DFT results

[WC] (010) Mg2 N3 Ta1 surface (C2/m), slab thickness = 13.9 Å: electron affinity = 4.32 eV
[LDA] (100) Au1 Na1 O2 surface (Cmcm), slab thickness = 3.6 Å: electron affinity = 3.68 eV
[PBEsol] (001) Ca1 Co1 F4 surface (I4_1/a), slab thickness = 8.2 Å: electron affinity = 4.38 eV
[HISS] (11-20) Co1 O6 Se1 Sr1 surface (P312), slab thickness = 9.7 Å (remark: doubtful: this k-mesh is coarse for a metal): electron affinity = 5.07 eV
[r2SCAN] (010) Cd1 Hg1 Se3 Zn1 surface (Cm), slab thickness = 6.3 Å: electron affinity = 4.14 eV
[rVV10] Pt4SSe4Te3 (Pm), sheet, 1 layer (remark: doubtful): electron affinity = 4.60 eV
[r2SCAN] (100) Ag1 Cu1 S1 surface (Pnma), slab thickness = 7.9 Å: electron affinity = 3.17 eV
[r2SCAN] (001) Bi1 Cu1 S3 Sr1 surface (P2_1/m), slab thickness = 8.4 Å: electron affinity = 2.94 eV
[PBEsol] (100) PbFCl-type TbOCl surface, slab thickness = 5.8 Å: electron affinity = 3.87 eV
[r2SCAN] (001) ordered Zr0.5Ti0.5O2 surface (P2_1), slab thickness = 10.2 Å: electron affinity = 1.21 eV
[revTPSS] (110) Mg2 O3 Zn1 surface (Cmc2_1), slab thickness = 9.8 Å: electron affinity = 3.24 eV
[r2SCAN] (11-20) S1 Se2 Sr3 surface (P-3m1), slab thickness = 4.3 Å: electron affinity = 1.79 eV